First-principles data

[rVV10] rhombohedral ScSbSeTe2 (R3m), nanosheet, number of layers: 3 (remark: doubtful): WF = 4.28 eV
[GGA-PBEsol] orthorhombic LiBSTe (Pmm2), neutral boron-site vacancy (V_{B}), 32 atoms/cell: max. displacement of host atoms = 0.276 Å
[GGA-PBEsol] CsTlClBr (P4mm), (110) surface, 10.3 Å film: electron affinity = 2.13 eV
[PBEsol+D3] Sn2GeSe6 (P-31m), sheet, 2 layers: electron effective mass = 0.28 m₀
[MACE-MPA-0 (machine-learned potential)] PbO-type iron(II) telluride (remark: doubtful: it includes the strain energy of another functional's geometry): E_f = -0.06 eV atom⁻¹
[GGA-PBEsol] Sc2CO (P-6m2), (11-20) surface, 3.8 Å film: electron affinity = 2.60 eV
[GGA-PBE] rhombohedral Al2PAs (R-3m), neutral aluminum on the phosphorus site (Al_{P}), relative to the pure elements, supercell of 52 atoms: formation enthalpy = 1.75 eV
[r²SCAN] L12 Ni3Co, neutral interstitial hydrogen (H_{i}), Ni-rich limit, 32-atom supercell: formation enthalpy = 0.23 eV
[GGA-PBEsol] tetragonal K3Cs (P4/mmm) (remark: doubtful): Fermi-surface average of v_F = 4.278 10⁵ m/s
[PBE+D4] indium(III) phosphide: calculated max. energy gap near E_F = 0.631 eV, calculated electronic gap between occupied and empty levels = 0.631 eV [measured: band gap = 1.35 eV (cubic (-43m))]
[r²SCAN+D3(BJ)] BiSb5Te9 (Cm), sheet, 2 layers: mean nearest-neighbour (NN) spacing = 3.027 Å, thickness between the outermost atoms = 17.86 Å, average layer spacing d_avg = 10.41 Å
[PBE+D3(BJ)] rhombohedral Ta2SiS2 (R-3m), nanosheet, 1 monolayer: calculated band-gap energy = 0.00 eV
[LDA] lautite (CuAsS) (Pnma), neutral arsenic-site vacancy (V_{As}), relative to the pure elements, supercell of 24 atoms: formation enthalpy = 1.54 eV
[r²SCAN+rVV10] pseudobrookite magnesium dititanate, (001) surface plane, 5.1 Å slab: calculated direct gap E_g,dir = 3.487 eV [measured: bulk MgTi2O5 (Cmcm): band gap = 3.6 eV (298 K)]
[PW91] tetragonal PtCo6Mn (P4/mmm), substitutional zinc impurity at the cobalt site (Zn_{Co}) (next to 8 Co and 4 Mn), 8.33% Zn-doped: electronic DOS in a window of about ±0.4 eV centered on the Fermi energy = 1.329 states/eV per atom, spin polarization near E_F = -26.71 %, M_tot per cell = 22.02 Bohr magnetons, maximum local spin moment = 2.571 Bohr magnetons
[r²SCAN] Ge2Si5 (Imm2), As substituting for Ge (site 4 of 4), 1 in 8: lattice parameter a = 3.880 Å, lattice constant b = 3.884 Å, lattice parameter c = 38.51 Å, average nearest-neighbor distance at the 4-coordinate dopant site = 2.431 Å, relative variation of the volume per atom = -0.289 %
[GGA-PBE] rhombohedral Al4P3As (R3m): electron effective mass = 0.33 m₀
[GGA-PBEsol] trigonal RuWN2 (P3m1), neutral interstitial carbon (C_{i}), relative to the pure elements, supercell of 32 atoms (remark: doubtful: it includes the strain energy of another functional's geometry): formation enthalpy = 4.74 eV
[GGA-PBEsol] tetragonal Mg4Sb2O (I4/mmm), (001) surface plane, 21.6 Å slab: mean nearest-neighbour (NN) spacing = 2.396 Å, film thickness t from the outermost nuclear positions = 18.82 Å, shortest interatomic distance = 2.157 Å
[PBE+D3(BJ)] rhombohedral MoSeTe (R3m), nanosheet, number of layers: 2: calculated direct gap E_g,dir = 0.762 eV
[SevenNet-0 (machine-learned potential)] monoclinic Al2Sc2SiO8 (C2/m): bulk elastic modulus = 157 GPa
[LDA] tetragonal PbSi2Ge3 (I-4m2), (100) surface plane, 8.2 Å slab: electronic DOS in a window of about ±0.2 eV centered on the Fermi energy = 0.372 states/eV per atom
[GGA-PBE] orthorhombic IrNbGe (Pnma), (001) surface plane, 3.7 Å slab: electronic DOS in a window of about ±0.2 eV centered on the Fermi energy = 0.784 states/eV per atom
[PBE+D3(BJ)] orthorhombic Al2InSb3 (Imm2), (010) surface plane, 6.7 Å slab: ionization potential (IP) = 4.72 eV